{"compound": "wurtzite Al0.75Sc0.25N with Ga on 50% of the cation sites", "system": "stress-free, one quasi-random Ga24Sc12Al12N48 cell, uniform polarization reversal through the layered hexagonal structure", "method": "r²SCAN+rVV10", "remark": "not checked against measurements", "transition-state energy for polarization switching, relative to the initial polar state [meV per formula unit]": 235.5, "energy of the polarization-reversed state with respect to the starting state, for a fixed dopant arrangement [meV per formula unit]": 3.5}